Calculated properties

crystal	space group	system	functional	remark	result
Heusler Co2SnZr	Fm-3m	-	DFT (r2SCAN)	-	density of states within about 0.2 eV of the Fermi energy 0.195 states/eV per atom; average vF 5.195 10⁵ m/s; DOS spin polarization near EF 95.59 %; Voigt–Reuss–Hill shear modulus 87.22 GPa; Hill-averaged Young's modulus 221.7 GPa; second-order elastic constant C11 254.3 GPa
BePbSTe	R3m	+2.4% uniaxial strain parallel to [11-20]	vdW-DF-cx	doubtful	density of states within about 0.2 eV of the Fermi energy 0.268 states/eV per atom